First-principles data

Compound	Case	Functional	Remark	Lower limit of log10 of the uptake rate on W(110) over that on SiOCH (150 °C)	Upper limit of log10 of the uptake rate on W(110) over that on SiOCH (150 °C)
bare W(110) versus methylated amorphous SiO2 (a model of SiOCH), with 2.8 Si-CH3 and 1.4 OH per nm²	initial uptake of bis(ethylcyclopentadienyl)ruthenium after the inhibitor acetylacetone (enol) (100 Pa; a layer with a one-molecule gap in each cell wherever it stays), precursor at 10 Pa	transition-state theory on optB88-vdW//r²SCAN+rVV10 (no better than guessing on published processes)	r2SCAN+rVV10 missed its lab check on sticking probabilities; first steps on ideal surfaces, not a film's selectivity; one patch of a glass that a learned potential made; the limits are for a further step that takes 1 s or no time; the slab may have a lower form; this approach missed its lab check on selectivity; uptake on SiOCH may be too high; uptake on W(110) may be too high	14.4	18.1